Computed values

Ti₄C₃S [P6₃/mmc, no. 194]; r2SCAN meta-GGA; 400–700 nm absorption cross section per volume of a sphere in water in the small-particle limit: 13 μm²/μm³; 700–1350 nm absorption cross section per volume of a sphere in water in the small-particle limit: 5.8 μm²/μm³
Sr₂CaPd₂ [Immm, no. 71]; r2SCAN meta-GGA; 400–700 nm absorption cross section per volume of a sphere in water in the small-particle limit: 32 μm²/μm³; 700–1350 nm absorption cross section per volume of a sphere in water in the small-particle limit: 7.6 μm²/μm³
Mg₂PtGa₂ [C2/m, no. 12]; r2SCAN meta-GGA; 400–700 nm absorption cross section per volume of a sphere in water in the small-particle limit: 18 μm²/μm³; 700–1350 nm absorption cross section per volume of a sphere in water in the small-particle limit: 3.6 μm²/μm³
V7Ge [Pm-3]; r2SCAN meta-GGA; 400–700 nm absorption cross section per volume of a sphere in water in the small-particle limit: 11 μm²/μm³; 700–1350 nm absorption cross section per volume of a sphere in water in the small-particle limit: 3.5 μm²/μm³
MgPd₅Pt₂ [Pbam, no. 55]; r2SCAN meta-GGA; 400–700 nm absorption cross section per volume of a sphere in water in the small-particle limit: 15 μm²/μm³; 700–1350 nm absorption cross section per volume of a sphere in water in the small-particle limit: 3.1 μm²/μm³
SrCu2GaSe4 [I-42m]; r2SCAN meta-GGA; 400–700 nm absorption cross section per volume of a sphere in water in the small-particle limit: 5.7 μm²/μm³; 700–1350 nm absorption cross section per volume of a sphere in water in the small-particle limit: 4.8 μm²/μm³
Y₃In₂Te₆ [C2/m, no. 12]; r2SCAN+rVV10; 400–700 nm absorption cross section per volume of a sphere in water in the small-particle limit: 5.7 μm²/μm³; 700–1350 nm absorption cross section per volume of a sphere in water in the small-particle limit: 2.4 μm²/μm³
Y₃PdGa₃Ge₂ [P6̄2m, no. 189]; r2SCAN meta-GGA; 400–700 nm absorption cross section per volume of a sphere in water in the small-particle limit: 11 μm²/μm³; 700–1350 nm absorption cross section per volume of a sphere in water in the small-particle limit: 4.5 μm²/μm³
Mg₃CuAg₄ [I4/mmm, no. 139]; r2SCAN meta-GGA; 400–700 nm absorption cross section per volume of a sphere in water in the small-particle limit: 21 μm²/μm³; 700–1350 nm absorption cross section per volume of a sphere in water in the small-particle limit: 0.88 μm²/μm³
ordered Ba₀.₅Ca₀.₅Ag₂In [R3̄m, no. 166]; r2SCAN meta-GGA; 400–700 nm absorption cross section per volume of a sphere in water in the small-particle limit: 36 μm²/μm³; 700–1350 nm absorption cross section per volume of a sphere in water in the small-particle limit: 5.7 μm²/μm³
PdAuTe₄ [P2/m, no. 10]; r2SCAN+rVV10; 400–700 nm absorption cross section per volume of a sphere in water in the small-particle limit: 16 μm²/μm³; 700–1350 nm absorption cross section per volume of a sphere in water in the small-particle limit: 3.2 μm²/μm³
In3Bi [I4/mmm]; r2SCAN+rVV10; 400–700 nm absorption cross section per volume of a sphere in water in the small-particle limit: 6.4 μm²/μm³; 700–1350 nm absorption cross section per volume of a sphere in water in the small-particle limit: 1.7 μm²/μm³